First-principles data

crystal & symmetry & case & method & result \\
\hline
HgCdSeS & R3m & electrons & HSE06 with spin–orbit coupling & thermoelectric power (TEP) at 900 K with doping of 1e+18 per cubic centimetre -292 μV K⁻¹; thermoelectric power (TEP) at 900 K with doping of 1e+19 per cubic centimetre -150 μV K⁻¹ \\
monoclinic strontium niobium oxide SrNb₂O₆ & C2/m, No. 12 & hole carriers & r2SCAN with spin–orbit coupling & thermoelectric power (TEP) at 900 K with doping of 1e+18 per cubic centimetre 865 μV K⁻¹; thermoelectric power (TEP) at 900 K with doping of 1e+19 per cubic centimetre 667 μV K⁻¹; thermoelectric power (TEP) at 900 K with doping of 1e+20 per cubic centimetre 469 μV K⁻¹; thermoelectric power (TEP) at 900 K with doping of 1e+21 per cubic centimetre 273 μV K⁻¹ \\